Simulation summary

Pt2Sn5 (space group R-3m, No. 166), (10-11) surface plane, 7.8 Å thick film by HSE06 -> work function 4.28 eV
Ru7Ir3 (space group P-6m2, No. 187) by HSE06 -> density of states within about 0.4 eV of the Fermi level 0.683 states/eV per atom, shear modulus (Hill average) 198.8 GPa, Young's modulus (Hill average) 507.2 GPa, elastic constant C11 682.5 GPa, elastic constant C12 219.9 GPa, elastic constant C13 212.9 GPa
beta-Ti3Au (space group Pm-3n), Si substituting for Au, 1 in 8 by r²SCAN+SOC (remark: doubtful: it includes the strain energy of another functional's geometry) -> substitution energy -0.25 eV
Ta2Nb4As3P3 (space group C2), neutral As-on-Nb antisite (site 3 of 3), 36-atom cell by MS1 (remark: doubtful: the moment doesn't fit the electron count, so bands are partly filled on this k-mesh) -> net spin moment of the cell 0.666 μB, largest spin moment on one atom 0.147 μB
Rb2NaMnH6 (space group P-3m1, No. 164) by r²SCAN+SOC -> magnetic moment 0.20 μB/atom
Tl2Se5 (space group C2/m, No. 12), (110) surface plane, 12.3 Å thick film by r2SCAN -> surface energy 0.14 J/m2
RuGaO4, (001)-oriented film, thickness ≈ 8 Å, indexed as {101} in the underlying tetragonal cell, S substituted for the outermost O by r2SCAN -> density of states within about 0.2 eV of the Fermi level 0.368 states/eV per atom
La6AlBi (space group P4/mmm, No. 123), In_Al, substituted fraction x = 1/4 by PBEsol -> density of states within about 0.4 eV of the Fermi level 1.199 states/eV per atom
Nb3B2 (space group P4/mbm, No. 127) by r2SCAN -> density of states within about 0.4 eV of the Fermi level 0.297 states/eV per atom
SrMgZn2F8 (space group Cmmm, No. 65), (010) surface plane, 10.6 Å thick film by HSEsol -> theoretical smallest direct gap 6.537 eV
Ga2PbBr6 (space group R3, No. 146), neutral Cu_i, 36-atom supercell, referenced to the pure elements by LDA (remark: doubtful: it includes the strain energy of another functional's geometry) -> formation energy 2.09 eV
Sc2Te3 (scandium(III) telluride) (space group P-1, No. 2) by DD-r²SCANH -> theoretical widest gap near the Fermi level 1.012 eV, theoretical gap between filled and empty levels 1.012 eV